- Ga vacancy near the SiO2/Al0.25Ga0.75N interface, polar faces, 3.9 Å into the Al0.25Ga0.75N from interface 2, the N face, (000-1), of Al0.25Ga0.75N against SiO2, at a site bonded to 4 N: TASK (remark: one site in one model; a metastable level in HSE06; a broken-symmetry spin state; the same calculation in HSE06 missed its lab check) Et − Ev (+1/0), Al0.25Ga0.75N 0.30 eV